nonpolar o-phase (Pbcn) Hf0.5Zr0.5O2 (111) film with 3 layers of metal ions and vacuum on both sides, orientation given in the axes of a 4.9 × 5.7 × 5.2 Å cell, Hf planes alternating with Zr planes, both faces clean
functional: r2SCAN+rVV10
remark: not checked against measurements; it may have no barrier to the lower form; only metastable
mean bond length of O bound to 2 cations (at the face with the lower vacuum level): 1.98 Å
mean Bader charge of O bound to 2 cations (at the face with the lower vacuum level): -1.27 e
mean bond length of O bound to 3 cations (at the face with the lower vacuum level): 2.13 Å
mean Bader charge of O bound to 3 cations (at the face with the lower vacuum level): -1.35 e

substrate-free HfO2 film with a thickness of 6 cation layers, cut parallel to the (011) plane of the polar Pca21 crystal, polarization along c, 1 OH⁻ adsorbed on the positive surface and 1 H⁺ on the negative surface per 37 Å² cell
functional: r2SCAN+rVV10
remark: not checked against measurements
mean bond length of O bound to 2 cations (at the polarization's negative face): 2.05 Å
mean Bader charge of O bound to 2 cations (at the polarization's negative face): -1.31 e
mean bond length of O bound to 3 cations (at the polarization's negative face): 2.11 Å
mean Bader charge of O bound to 3 cations (at the polarization's negative face): -1.31 e
mean bond length of OH bound to 2 cations (at the polarization's negative face): 2.19 Å
mean Bader charge of OH bound to 2 cations (at the polarization's negative face): -0.70 e